HSE06 on r²SCAN geometries gives an O atom (neighbours Ga at 1.89 Å (which has 3 O), Zn at 1.99 Å (4 O), In at 2.16 Å (6 O), In at 2.39 Å (5 O); 3.27 Å from the defect) at an O vacancy (charge +1; the missing O was bonded to 1 In, 1 Ga and 1 Zn; nearest metals Ga at 1.7 Å, In at 2.2 Å, Zn at 3.0 Å, Zn at 3.4 Å and Zn at 3.8 Å) in InGaZnO4 (amorphous, low density, 5.24 g/cm³) (remark: not checked against measurements; a learned potential made the glass; this form is never the stable one in HSE06) a ¹⁷O Fermi contact term of -28.2 MHz, a principal ¹⁷O hyperfine coupling constant of smallest magnitude of -17.3 MHz, a ¹⁷O hyperfine coupling A_yy (intermediate-magnitude principal value) of -17.7 MHz and a ¹⁷O hyperfine coupling A_zz (largest-magnitude principal value) of -49.5 MHz.